compound; space group; system; method; remark; result
Sc3GaSb4Se4Te8; Pm, #6; -; vdW-DF2; doubtful: this method may have relaxed the cell to another structure than the given one; volume per atom 34 Å^3/atom
Ti4Mg3; I4/mmm, #139; -; MACE-MPA-0 (machine-learned potential); -; enthalpy of formation 0.0 eV atom⁻¹
Sc6ZnHgN2; R32, #155; -; DFT-r2SCAN; -; calculated band gap 0.0 eV
Na2CO3; P63/mmc; -1.5% biaxial strain in the (0001) plane, other dimensions held; PET-OMat-S (machine-learned potential); -; "energy difference ΔE with respect to the unstrained lattice 2.726 meV per atom; average in-plane stress (tensile positive) -2.375 GPa"